Q: What does PBEsol give for an atomically thin sheet of ClNZr (uniaxial strain of -0.75% in the sheet plane, transverse to the shortest primitive vector)?
A: The calculated band gap is 1.90 eV.